Within HSE06, AlKFr$_{2}$Cl$_{6}$ [Fm$\bar{3}$m, No. 225] is found to have a computed smallest direct gap of 5.899 eV and a median energy of the optical transitions of 11.89 eV.

Within HISS, MgZn3Se4 [P-43m] is found to have a computed smallest direct gap of 3.089 eV, a hole mass (harmonic mean over directions) of 0.351 m_e, a shear modulus (Hill average) of 27.03 GPa, a Young's modulus (Hill average) of 70.94 GPa, an elastic constant C11 of 85.54 GPa and an elastic constant C12 of 51.64 GPa.

Within r²SCAN, InAlTeS$_{5}$ [P1, No. 1] is found to have a computed smallest direct gap of 2.012 eV.

In the lab, unstrained SnTe (NaCl type, Fm-3m) shows a band gap of 0.18 eV (at L). rock-salt tin telluride [Fm$\bar{3}$m, No. 225] (ε_[001] = -0.8%, uniaxial) was studied in r²SCAN (remark: doubtful: the gap is so narrow that the bands may be crossed or inverted), where its computed smallest direct gap equals 0.109 eV.